Calculated properties

1T-TiS2 [P-3m1] by r2SCAN+D4 -> elongation of the Wulff shape 1, flatness of the Wulff construction 3.96, fraction of the Wulff shape covered by the predominant {hkl} family 61 %, Wulff-averaged surface energy 0.31 J m-2, formation energy of a 5 nm nanoparticle -1.453 eV atom⁻¹, equilibrium crystal shape (ECS) sphericity Ψ 0.69
MoHg8As7P8 [No. 1] by r²SCAN -> theoretical smallest direct gap 0.66 eV
La17Sn6WO36 [P1] by r²SCAN -> D_calc 6.05 g/cc, formation energy ΔEcp relative to the most competing phases 128 meV/atom, energy of cohesion 6.34 eV atom⁻¹
SmAuPb [P63mc], (10-12) surface, another cut by r²SCAN -> surface energy γ 0.9 J m-2
TaRu2Pt [P4/mmm], species: O2 by r²SCAN -> exothermicity of the O2 uptake reaction 7.68 eV per molecule, gravimetric O2 uptake in the first step 2.3 %
Ti7Sn4 [R-3m] by r2SCAN+rVV10 -> D_calc 6.43 g/cc, formation energy ΔEcp relative to the most competing phases 34 meV/atom, energy of cohesion 4.78 eV atom⁻¹, DOS(EF) 0.53 per eV per atom
Y4SiSe3 [No. 139] by r²SCAN -> bulk elastic modulus 79 GPa
titanium niobium silicide (Ti2NbSi2) [No. 127] by PBEsol -> D_calc 5.41 g/cc, formation energy ΔEcp relative to the most competing phases 15 meV/atom, DOS(EF) 0.44 per eV per atom
intermetallic Mo5Cr4 [No. 139] by LDA -> D_calc 9.52 g/cc, formation energy ΔEcp relative to the most competing phases 111 meV/atom, DOS(EF) 0.66 per eV per atom
Ca4Fe3CrO10 [P21/c] by r2SCAN+U -> theoretical smallest direct gap 1.79 eV
intermetallic Sr2CuAl7 [No. 115] by r²SCAN -> Fermi velocity (RMS average) 7.44 10⁵ m/s, plasma frequency along the a axis 4.88 eV, unscreened plasma frequency along b 4.88 eV, ωp (E ∥ c) 1.93 eV
zinc niobium oxide (Zn35NbO36) [No. 8] by r²SCAN -> mean atomic volume 12 Å^3/atom
scandium vanadium oxide (Sc3VO) [No. 123] by r²SCAN -> maximum atomic magnetic moment μ_max 2.99 μB, Js 0.00 T, absolute spin polarisation at the Fermi level 0.00 %, E(lowest non-FM order) − E(FM) -189 meV per magnetic atom
Zr2SiN [No. 194] by r²SCAN -> G-modulus 88 GPa, elastic modulus (E) 225 GPa
Bi7AlGe6O24 [No. 146] by r2SCANh -> theoretical smallest direct gap 4.87 eV, theoretical band gap in the presence of spin-orbit coupling 4.42 eV, D_calc 6.64 g/cc, formation energy ΔEcp relative to the most competing phases 59 meV/atom
CuAl2-type dimanganese boride(211) slab by r²SCAN (remark: on (211), next to Mn, at a higher saddle than the lowest, with the bond at 1.34 Å) -> r²SCAN transition state energy for dissociative chemisorption of H2O -0.113 eV